BaCa7Zn4S12 (Pm)
functional: PBE
d_avg (Ca site to first-shell neighbours): 3.056 angstrom